According to r²SCAN, GaTaO4 [Cmmm] (ε_[100] = +1%, uniaxial) (remark: without LO-TO splitting) has a highest optical phonon frequency at Γ of 824 cm-1.

According to HISS, Pb3HgS4 [P4/mmm] (remark: without LO-TO splitting) has a highest optical phonon frequency at Γ of 288 cm-1.